Simulation summary

1. Bi3CmO6 in R3, no. 146: DFT (r2SCAN) distance between the nearest bismuth and oxygen atoms 2.18 Å, shortest Cm–O bond length 2.33 Å
2. ScZr3Pd12 in P4/mmm: DFT (r2SCAN) distance between the nearest zirconium and palladium atoms 2.78 Å, Pd–Pd nearest-neighbor distance 2.82 Å, distance between the nearest scandium and palladium atoms 2.82 Å
3. La4Te3S4 in C2/m: r²SCAN+rVV10 Te–Te nearest-neighbor distance 2.81 Å, distance between the nearest lanthanum and sulfur atoms 2.83 Å, distance between the nearest lanthanum and tellurium atoms 3.25 Å
4. InAg3Ca4 in R-3m, no. 166: DFT (r2SCAN) distance between the nearest calcium and silver atoms 3.15 Å, distance between the nearest calcium and indium atoms 3.25 Å
5. GaSc6Te2 in P-62m, no. 189: DFT (r2SCAN) distance between the nearest scandium and gallium atoms 2.72 Å, distance between the nearest scandium and tellurium atoms 2.97 Å
6. CrK2Br4 in P4/mmm, no. 123: r²SCAN+U+rVV10 distance between the nearest chromium and bromine atoms 2.51 Å, distance between the nearest potassium and bromine atoms 3.37 Å
7. CaSe2 in I4/mcm, no. 140: DFT (r2SCAN) Se–Se nearest-neighbor distance 2.40 Å, distance between the nearest calcium and selenium atoms 3.08 Å
8. NbB3 in C2/c, no. 15: DFT (r2SCAN) B–B nearest-neighbor distance 1.75 Å, distance between the nearest niobium and boron atoms 2.43 Å